r2SCAN+rVV10 run on anatase TiO2 co-doped with 1 B substituting for Ti and 1 interstitial H per 16 formula units, stress-free P1 structure, lowest-energy arrangement identified, parent anatase axes, a ≤ b (remark: this method missed its lab check) finished: soft-mode frequency (E ∥ a) = 261 cm^-1, soft-mode wavenumber along b = 262 cm^-1, soft TO mode frequency for E ∥ c = 337 cm^-1, soft-mode fraction of the ionic dielectric constant along a = 0.39, soft-mode dielectric strength normalised to the sum over all polar phonons (E ∥ b) = 0.22, fraction of the c-axis ionic permittivity due to the soft mode = 0.36
RPBE on r2SCAN geometries run on niobium nitride (P-6m2), gallium diffusion via vacancies, Nb sublattice, paired with V_Nb, rich limits at the elemental references or the onset of spontaneous vacancy formation, other compounds not considered (remark: the same calculation in r2SCAN missed its lab check; diffusion in real samples may be far faster) finished: diffusion activation energy at the equilibrium vacancy concentration under Nb-rich conditions = 5.18 eV, diffusion activation energy at the equilibrium vacancy concentration under N-rich conditions = 3.27 eV
HSE06 on r2SCAN+rVV10 geometries run on Zn0.67Mg0.33O with 4.17% cation-site Ga doping compensated by 2.08% cation-site vacancies in the layered-hexagonal (h-BN-type) phase, layers held planar, fully relaxed, single Zn29Mg16Ga2O48 SQS (remark: not checked against measurements) finished: VBM position with the wurtzite VBM as zero, anion-aligned = -0.23 eV, ΔCBM vs. wurtzite, anion alignment = 0.10 eV
rev-vdW-DF2 run on (CH3)2NNH2 adsorbed on PF3-precovered Ir(111) with 2.9 PF3 per nm², slab area 1.03 × 10⁻¹⁴ cm² per cell finished: total net Bader charge summed over the adsorbate atoms = 0.37 e, Δφ on adsorption = -1.14 eV, harmonic ν_max of the adsorbate = 3383 cm^-1